| crystal | space group | case | method | remark | result |
|---|---|---|---|---|---|
| tetragonal AsBaMn | P4/nmm | at 4.5 gigapascals | PET-OMat-S (machine-learned potential) | - | elastic constant C11 121.1 GPa; elastic constant C12 54.01 GPa; elastic constant C13 50.97 GPa; elastic constant C33 95.07 GPa; elastic constant C44 -2.54 GPa |
| tetragonal As₂HfMn₂ | I4/mmm | - | SevenNet-0 (machine-learned potential) | doubtful: it relaxed to a cell whose proportions differ from the given one's by over 8% | elastic constant C11 178.3 GPa; elastic constant C12 229.7 GPa; elastic constant C13 137.8 GPa; elastic constant C33 137.2 GPa; elastic constant C44 -65.61 GPa |
| hexagonal BaO₃Pd | P6₃/mmc | - | DFT (PBEsol) | doubtful: the cell is unstable against strain in DFT | elastic constant C11 144.6 GPa; elastic constant C12 56.53 GPa; elastic constant C13 36.91 GPa; elastic constant C33 210.6 GPa; elastic constant C44 -17.18 GPa |
| U | Im-3m | - | r2SCAN meta-GGA | doubtful: the cell is unstable against strain in DFT | elastic constant C11 121.6 GPa; elastic constant C12 157.1 GPa; elastic constant C44 43.73 GPa |
| cubic Cu₃P | Pm3̄m | - | WC | doubtful: the cell is unstable against strain in DFT | elastic constant C11 191.1 GPa; elastic constant C12 11.23 GPa; elastic constant C44 -5.11 GPa |
| rhombohedral F₈K₆Sr | R3̄ | - | PET-MAD-S 1.6 (machine-learned potential) | - | elastic constant C11 59.21 GPa; elastic constant C12 32.40 GPa; elastic constant C13 21.70 GPa; elastic constant C33 28.20 GPa; elastic constant C44 7.74 GPa |
| B2 RhFe | Pm-3m | - | r2SCAN meta-GGA | doubtful | elastic constant C11 298.7 GPa; Poisson's ratio (Hill average) 0.324; longitudinal speed of sound in a polycrystal 5.783 km/s |
| LaVO4 | I41/a | - | PET-OMAD-S (machine-learned potential) | - | elastic constant C11 162.8 GPa; elastic constant C12 157.3 GPa; elastic constant C13 81.76 GPa; elastic constant C33 146.1 GPa; elastic constant C44 23.49 GPa |